Nb3TeBr4Cl3 [P3m1] by r²SCAN+rVV10 → mh (∥ ab) 9.7 mₑ, c-axis hole mass mh,c 8.1 mₑ
Al₄Mo₃Hf₂ [Fmmm] by r²SCAN → DOS at EF 0.55 per eV per atom
Sn₂CuNi₉ [P4/mmm] by r²SCAN → bulk elastic modulus 190 GPa
AuSc5Se4 [I4/m] by r²SCAN → ε1 at 633 nm -2.3, imaginary permittivity ε″ at 633 nm 10
ThSnCl6 [P-31c] by r²SCAN+rVV10 → conduction-band effective mass 4.50 mₑ
AlTa₄Ge [P4/mcc] by r²SCAN → reflectance at 450 nm 51 %, reflectance at 550 nm 53 %, reflectance at 633 nm 52 %, reflectance at 650 nm 52 %
MoNaRbF₆ [P3̄1c] by r²SCAN+U → energy above hull (E_hull) 31 meV per atom, mass per unit volume 3.15 g/cm^3
Al₂Cu₄HfSr [P6̄m2] by r²SCAN → net magnetic moment μ 0.06 μ_B/atom